PET-MAD-S 1.6 (machine-learned potential) run on Cd2Mg3S2Te3 (R3m), +2% biaxial strain in the (0001) plane finished: strain energy per atom = 5.441 meV per atom, mean biaxial stress (tension positive) = 1.443 GPa